Formula, Space group, System, Theory, Remark, Ionization potential (IP) [eV]
YAuSi, P63mc, "(11-20) surface, 4.3 Å film", DFT (PBEsol), -, 4.17
CaSb2F12, "C2, monoclinic", "two-dimensional crystal, thickness of 2 layers", HSEsol, -, 12.48
Cs2Li3Br5, C2/m, "(010) surface, 6.5 Å film", PBEsol+D3(BJ), -, 5.62
monoclinic TaLaO4, -, "(0 0 1) surface plane, 11.5 Å thin film", r²SCAN+rVV10, -, 5.92
MgBa2As2, "Cmc21, orthorhombic", "(1 0 0) surface plane, 4.5 Å thin film", DFT (r2SCAN), -, 2.51
La5PAs4, Immm, "(100) surface, 4.3 Å film", HSE03+SOC, doubtful: this k-mesh is coarse for a metal, 3.63
ordered MgS0.5Se0.5, "I-42d, tetragonal", "(1 1 0) surface plane, 10.2 Å thin film", PBEsol+D3, -, 6.05
InAl2As3, Cc, "(010) surface, 18.5 Å film", r²SCAN+D4, -, 5.43
MgCd4Te5, R3m, "(11-20) surface, 6.9 Å film", hybrid DFT (HSE06), -, 5.82
Pd2TeSe6, "P-31m, trigonal", "(11-20) surface plane, 13.4 Å thin film", hybrid DFT (HSE06), -, 5.40
B4CO4, -, "(110) thin film, ~12 Å thick, indexed on the ordered crystal's axes, outermost O replaced by Se", MVS, -, 5.87
Rb2K2OBr2, I4/mmm, "(100) surface, 10.3 Å film", HISS, -, 3.84
Sc4GeO8, "C2/m, monoclinic", "(1 0 0) surface plane, 10.1 Å thin film", r²SCAN+D3(BJ), -, 8.52
SnPb5S6, "P2/m, monoclinic", "(1 1 0) surface plane, 10.8 Å thin film", DFT (LDA), -, 4.81
In5N2AsSb2, "Cm, monoclinic", "(0 1 0) surface plane, 4.0 Å thin film", DFT (r2SCAN), -, 5.27
HgMg2Se3, "Cc, monoclinic", "(0 1 0) surface plane, 12.7 Å thin film", rev-vdW-DF2, -, 6.13
NiF3, "R-3, rhombohedral", "(11-20) surface plane, 12.0 Å thin film", hybrid DFT (HSE06), -, 10.11
SiBiTe3, -, two-dimensional crystal, DFT (LDA), -, 5.56
ordered Mg0.5Hg0.5S, "Cm, monoclinic", "(0 1 0) surface plane, 10.3 Å thin film", DFT (r2SCAN), -, 6.24
Al2In3N2P3, "Imm2, orthorhombic", "(1 0 0) surface plane, 3.8 Å thin film", r²SCAN+D3(BJ), -, 5.26
CdCa2Sb2, "Cmc21, orthorhombic", "(0 1 0) surface plane, 8.6 Å thin film", DFT (LDA), -, 3.40
SnNaF2Br, "P21/m, monoclinic", "(0 1 0) surface plane, 4.0 Å thin film", DFT (LDA), -, 6.25
PtSnHfSe6, "R3, rhombohedral", "two-dimensional crystal, 1L", HSE06+D3(BJ), -, 6.24
BiCuSrSe3, "P21/m, monoclinic", "(0 1 0) surface plane, 6.1 Å thin film", optB88-vdW, -, 4.64